Computed values

PBEsol gives Au2 Cu1 Ni1 Sn2 in No. 71 (pressure: 8 GPa) a frequency of the lowest Γ-point optical mode (negative values denote imaginary frequencies) of 57.56 cm^-1.
r2SCAN gives Cl3 K2 Tl1 in No. 71 ((100) biaxial strain, ε = +1.5%) a V/N of 32.4 Å^3/atom.